First-principles data

## Co2Mg2Si in P4/mbm, #127
SevenNet-l3i5 (machine-learned potential) results
ΔH_f: -0.18 eV/atom

## cubic double perovskite strontium chromium rhenium oxide
LAK results
remark: doubtful
density of states N(E) averaged over approximately E_F ± 0.2 eV: 0.267 states/eV per atom
electron spin polarization in an energy window around E_F: -100 %
maximum site-projected spin moment: 2.639 μ_B

## CaP4 in P21/c, #14
r²SCAN results
lattice constant a: 5.728 Å
unit-cell edge length b: 5.232 Å
c-axis lattice parameter: 7.803 Å
calculated density: 2.353 g/cm3
average nearest-neighbor distance: 2.303 Å
conventional unit-cell parameter β: 98.23 degrees

## GdGe2MnRu in I-4m2, #119
PBEsol results
remark: not the ground state
net magnetization: 1.94 μB per atom

## In2SSe in P21/m, #11
r2SCAN+D3(BJ) results
calculated density: 5.020 g/cm3
average nearest-neighbor distance: 2.558 Å
lattice constant a: 6.842 Å
unit-cell edge length b: 3.952 Å
c-axis lattice parameter: 8.657 Å
conventional unit-cell parameter β: 105.7 degrees

## HgISbSe2 in C2/m, #12
r²SCAN results
volume per atom: 31.2 Å^3/atom

## InLuSr2Te4 in Cmmm, #65, P2/m order with 62% unlike pairs
PBEsol results
volume per atom: 34.0 Å^3/atom

## WTaSi4C6 in P3m1
r²SCAN results
calculated VBM–CBM gap: 0.00 eV

## CuO2Pt in R-3m, #166
RPA@r2SCAN results
ΔH_f: -0.46 eV/atom

## FeNiAs in P-62m, spins parallel
TM results
density of states N(E) averaged over approximately E_F ± 0.2 eV: 0.781 states/eV per atom
electron spin polarization in an energy window around E_F: -27.90 %
maximum site-projected spin moment: 1.955 μ_B

## CdSb2Sr2 in Cmc21, #36, on the lattice of Ba2CdSb2
HSE12s results
calculated VBM–CBM gap: 0.96 eV

## open-framework silicon (Si24)
LDA results
effective mass of electrons: 0.27 m₀
measured: Si (phase not stated): electron mass 0.19 m_e (light electrons (smaller of two masses))